{"formula": "ScRhCu4", "sg": "F-43m", "xc": "DFT (r2SCAN)", "a-axis lattice constant [angstrom]": 6.815}
{"formula": "Zr3AlC2 MAX phase", "case": "Sn substituting for Zr (6-fold site), 1 in 18", "xc": "DFT (LDA)", "average DOS within approximately ±0.4 eV of the Fermi level [states/eV per atom]": 0.318}